Simulation summary

optB88-vdW predicts that Ba$_2$ZrTiO$_6$ in P4/mmm, No. 123 (remark: doubtful: it includes the strain energy of another functional's geometry) has a formation energy per atom of -3.6 eV atom⁻¹.

DFT-PBE gives a 2D slab of MoSSe in P$\bar{3}$m1, No. 164 (3-layer slab) (remark: doubtful) an electron affinity (EA) of 4.3 eV.

DFT-r2SCAN predicts that a thin film exposing the (10$\bar{1}$0) face of AuCuSn$_2$ (thickness ≈ 7 Å, Sb substituted for the outermost Sn) has a WF of 5.0 eV.

DFT-PBEsol predicts that the (11-20) surface of RhPt in R-3m (8.2 Å film) has a surface energy of 2.5 J/m².

DFT-PBE gives the (100) surface of rutile vanadium(IV) oxide (d$_{slab}$ = 9.1 Å) a net magnetic moment μ of 0.3 Bohr magnetons per atom.

DFT-r2SCAN gives the (11$\bar{2}$0) surface of RuIr in R$\bar{3}$m, No. 166 (d$_{slab}$ = 5.4 Å) a surface energy of 3.1 J/m².

r2SCAN+rVV10 predicts that Ca3SSe2 in P-6m2 has a conduction-band effective mass of 0.57 mₑ.

DFT-PBE gives a 2D slab of TiSnSe$_4$ in P2/m, No. 10 (1 layer thick) a WF of 5.6 eV.

rev-vdW-DF2 gives Fe substituting for Mo (Fe$_{Mo}$) in ordered W$_{0.5}$Mo$_{0.5}$Te$_2$ in P$\bar{6}$m2, No. 187 (on 1 of 4 sublattice sites) a M$_{tot}$ per cell of 2.006 μ_B and a max. atomic spin moment m$_s$ of 2.002 μ_B.

MACE-MPA-0 (machine-learned potential) predicts that Ba2YNbO6 in Fm-3m has a formation energy per atom of -3.2 eV atom⁻¹.

DFT (LDA) gives the (001) surface of B1 zirconium mononitride (d$_{slab}$ = 6.9 Å) (remark: doubtful: it includes the strain energy of another functional's geometry) a surface energy of 1.8 J/m².

revTPSS predicts that a neutral Sn vacancy (V$_{Sn}$) in SnSb$_2$S$_2$Te$_2$ in R3m, No. 160 (28-atom simulation cell) has a computed widest DOS gap near the Fermi level E$_F$ of 0.330 eV and a computed energy gap between occupied and unoccupied states of 0.000 eV.